Task: estimate the a collision-limit estimate on CCSD(T)//PBE0-D3(BJ) result for the gas-phase reaction BF3(NMe3) → BF3 + NMe3 (remark: not checked against measurements).
Answer: log₁₀ of the upper-bound high-pressure-limit rate coefficient in s⁻¹ at 200 °C 5.3, log₁₀ of the upper-bound high-pressure-limit rate coefficient in s⁻¹ at 300 °C 7.7 and log₁₀ of the upper-bound high-pressure-limit rate coefficient in s⁻¹ at 400 °C 9.3

Task: estimate the a collision-limit estimate on r2SCAN-D4//PBE0-D3(BJ) result for the gas-phase reaction SeCl(NHtBu) → SeCl + NHtBu (remark: not checked against measurements).
Answer: log₁₀ of the upper-bound high-pressure-limit rate coefficient in s⁻¹ at 200 °C -7.7, log₁₀ of the upper-bound high-pressure-limit rate coefficient in s⁻¹ at 300 °C -3.1 and log₁₀ of the upper-bound high-pressure-limit rate coefficient in s⁻¹ at 400 °C 0.2

Q: What does a collision-limit estimate on r2SCAN-D4//PBE0-D3(BJ) give for the gas-phase reaction RuH2(PF3)4 → RuH(PF3)4 + H (remark: not checked against measurements)?
A: The log₁₀ of the upper-bound high-pressure-limit rate coefficient in s⁻¹ at 200 °C is -17.6, the log₁₀ of the upper-bound high-pressure-limit rate coefficient in s⁻¹ at 300 °C is -11.7 and the log₁₀ of the upper-bound high-pressure-limit rate coefficient in s⁻¹ at 400 °C is -7.5.

Task: estimate the a collision-limit estimate on ωB97M(2)//PBE0-D3(BJ) result for the gas-phase reaction GaH2Me → GaHMe + H (remark: not checked against measurements).
Answer: log₁₀ of the upper-bound high-pressure-limit rate coefficient in s⁻¹ at 200 °C -20.2, log₁₀ of the upper-bound high-pressure-limit rate coefficient in s⁻¹ at 300 °C -13.6 and log₁₀ of the upper-bound high-pressure-limit rate coefficient in s⁻¹ at 400 °C -9.0